When a neutral K vacancy (V(K)) in KPdH (space group Cmcm) (36-atom cell) is calculated with PBEsol0 (remark: doubtful: the run may have ended in a false, metastable or unconverged electronic or spin state), the calculated widest gap near the Fermi level is 1.338 eV, the net spin moment of the cell is 0.999 μB and the largest spin moment on one atom is 0.146 μB. We ran hybrid DFT (HSE06) on a sheet of Mo2Se3Te and found that its calculated widest gap near the Fermi level is 1.820 eV and its calculated gap between filled and empty levels is 1.820 eV. When undoped ZnTa2O6 (Pbcn) is measured, the band gap is 4.36 eV. We ran hybrid DFT (HSE06) on Ru substituting for Zn in ZnTa2O6 (space group P42/mnm) (1 in 4) and found that its calculated widest gap near the Fermi level is 2.098 eV and its calculated gap between filled and empty levels is 2.098 eV. We ran DD-r²SCANH on HPN₂ (space group P2₁2₁2₁) and found that its calculated widest gap near the Fermi level is 7.749 eV and its calculated gap between filled and empty levels is 7.749 eV.